an adlayer of SiF on Si-terminated C54-TiSi2(111), 1.36 nm² cell by rev-vdW-DF2 (remark: the surface itself rearranges; at best metastable in rev-vdW-DF2; lies above a mixture of thinner and denser layers in rev-vdW-DF2) => surface work function at 12.5 adsorbates/nm² 6.39 eV, mean Bader charge per adsorbate at 12.5 per nm² -0.12 e
Si3N4 on the polar faces of Al0.25Ga0.75N, Si atom (bonded to 4 N at 1.70 to 1.87 Å; 3.1 Å from the defect's centre; 2.2 Å into the amorphous Si3N4 from the interface at the metal face (0001) of Al0.25Ga0.75N) at an N dangling bond (backed by two Si) (charge +1; 3.5 Å into the amorphous Si3N4 from the interface at the metal face (0001) of Al0.25Ga0.75N) in a stack by HSE (remark: one small model of the interface) => IAO atomic charge of silicon in the electronic ground state 1.48 e